Computed values

wurtzite AlN [P63mc], Ta on Al's site, charge -1, spin 3/2, about Cs symmetry, nucleus: Al with 4 N at 1.82 to 1.90 Å, 3.21 Å from the atom with the most spin, mean of 2 alike by PBEsol on HSE06 geometries (remark: sensitive to the k-mesh; the isotropic part lacks core polarization) → ²⁷Al Fermi contact coupling A_iso 23.9 MHz, axial part b of the aluminum-27 hyperfine interaction (A∥ = A_iso + 2b) 0.90 MHz
sapphire (aluminum(III) oxide), zirconium-hafnium pair (Zr_Al–Hf_Al), charge -1, spin 1/2, about C1 symmetry, nucleus: Al with 6 O at 1.74 to 2.06 Å, 3.33 Å from the atom with the most spin, mean of 2 alike by DD-PBE0 on HSE06 geometries (remark: the isotropic part lacks core polarization) → ²⁷Al Fermi contact coupling A_iso 18.2 MHz, axial part b of the aluminum-27 hyperfine interaction (A∥ = A_iso + 2b) 1.09 MHz
baddeleyite (zirconium(IV) oxide), nitrogen-aluminum pair (N_O–Al_Zr), charge -1, spin 1/2, on the O site with 3 Zr at a mean 2.09 Å, about C1 symmetry, nucleus: Al with 5 O at 1.86 to 2.10 Å and 1 N at 2.00 Å, part of the defect, 2.0 Å from the atom with the most spin by r2SCAN on HSE06 geometries (remark: this charge is never the stable one; the isotropic part lacks core polarization) → ²⁷Al Fermi contact coupling A_iso -34.4 MHz, axial part b of the aluminum-27 hyperfine interaction (A∥ = A_iso + 2b) 0.49 MHz